DFT results

hexagonal PbCuDy [P6_3/mmc] by r²SCAN => real permittivity ε′ at 633 nm -4.2, imaginary relative permittivity (2nk) at 633 nm 17
tetragonal PdRh4Ca2Sb3 [P-4m2] by r²SCAN => real permittivity ε′ at 633 nm -4.2, imaginary relative permittivity (2nk) at 633 nm 15
tetragonal MgSc2P2 [P4/mbm] by r²SCAN => real permittivity ε′ at 633 nm 5.8, imaginary relative permittivity (2nk) at 633 nm 20
monoclinic Rh2Ta [C2/m] by r²SCAN => real permittivity ε′ at 633 nm 12, imaginary relative permittivity (2nk) at 633 nm 29
tetragonal ZnAu9Ag2 [P4/mmm] by r²SCAN => real permittivity ε′ at 633 nm -14, imaginary relative permittivity (2nk) at 633 nm 3.3
orthorhombic AlRh5Ta2 [Pbam] by r²SCAN => real permittivity ε′ at 633 nm 18, imaginary relative permittivity (2nk) at 633 nm 26
hexagonal InPtMg2 [P6_3/mmc] by r²SCAN => real permittivity ε′ at 633 nm 0.02, imaginary relative permittivity (2nk) at 633 nm 20
monoclinic Ni3Ca2Ge2 [C2/m] by r²SCAN => real permittivity ε′ at 633 nm -1.9, imaginary relative permittivity (2nk) at 633 nm 13
Y2PdAu [P4/mmm] by r²SCAN => real permittivity ε′ at 633 nm -4.5, imaginary relative permittivity (2nk) at 633 nm 4.4
Ba3Mg4Ge4 [Immm] by r²SCAN => real permittivity ε′ at 633 nm 18, imaginary relative permittivity (2nk) at 633 nm 21
tetragonal Pt2Nb5Ti [P-4m2] by r²SCAN => real permittivity ε′ at 633 nm -6.0, imaginary relative permittivity (2nk) at 633 nm 37
tetragonal SnCdLu [I4/mmm] by r²SCAN => real permittivity ε′ at 633 nm 8.4, imaginary relative permittivity (2nk) at 633 nm 20
orthorhombic Al4Pt4Y3 [Immm] by r²SCAN => real permittivity ε′ at 633 nm -5.6, imaginary relative permittivity (2nk) at 633 nm 16
tetragonal Ag2Pd5Ta [I4/mmm] by r²SCAN => real permittivity ε′ at 633 nm 6.1, imaginary relative permittivity (2nk) at 633 nm 37
orthorhombic Y3BS2 [Fddd] by r²SCAN => real permittivity ε′ at 633 nm 2.2, imaginary relative permittivity (2nk) at 633 nm 7.9
rhombohedral PdSe2 [R-3m] by r²SCAN+rVV10 => real permittivity ε′ at 633 nm 0.12, imaginary relative permittivity (2nk) at 633 nm 26